Computed values

HSE06@PBE predicts that a (11-20)-oriented GaAlO3 surface [R3c, #161] (4.9 Å thick) has an E_vac − E_CBM of 4.61 eV.